DFT results

Task: estimate the PET-MAD-S 1.6 (machine-learned potential) result for Ge3Sb5 (space group #99).
Answer: formation energy 0.21 eV/atom

Task: estimate the LDA result for Sr2PbTiO6 (space group #123) (remark: doubtful: it includes the strain energy of another functional's geometry).
Answer: formation energy -2.70 eV/atom